At the HSE06 (relaxed in HSE06) level, fluorine incorporated in place of oxygen in the amorphous Ga2O3 network (at an O site originally bonded to Ga at 1.85 Å, Ga at 1.85 Å, Ga at 1.96 Å, Fermi level at the conduction band minimum, against ½F2 and ½O2) (remark: a learned potential made the glass; not checked against measurements; one site in one model) shows a formation energy in charge state +1 of -0.31 eV. According to ωB97M-V//r²SCAN+rVV10, the reaction Zn* + 2 F* + Hhfac(g) → Zn vacancy + ZnF(hfac)(g) + HF(g) at a top Zn atom (originally bonded to 5 F) on ZnF2(110) (1.65 nm² cell) (remark: r2SCAN+rVV10 missed its lab check on which materials etch) has a ΔE_overall per atom removed of 3.32 eV. At the GGA-PBEsol level, the band of the Si-O stretch of OH bonded to Si (mixed with the motion of the slab's own bonds; the higher in wavenumber of 2 such; 5 modes per cell) on α-quartz SiO2(10-10) with 7.6 vicinal silanols per nm² (1.3 nm² cell) shows a mean internuclear distance r of the bonds taking part in the stretch of 1.626 Å. At the scalar-relativistic MP2 level, a two-atom system of uncharged Br and Lu in free space (lowest electronic state found, head-on collision, by centre-of-mass energy) (remark: not checked against measurements) shows a distance of closest approach r0 at E = 1 eV of 1.853 Å, a distance of closest approach r0 at E = 3 eV of 1.792 Å, a distance of closest approach r0 at E = 10 eV of 1.647 Å, a distance of closest approach r0 at E = 30 eV of 1.437 Å, a distance of closest approach r0 at E = 300 eV of 0.911 Å and a distance of closest approach r0 at E = 1000 eV of 0.673 Å.